| compound | symmetry | theory | result |
|---|---|---|---|
| NaLuO2 | P63/mmc | BEEF-vdW | volume 14 Å³ per atom |
| TaRh3 | P63/mmc | DFT-LDA | energy of formation -0.6 eV per atom |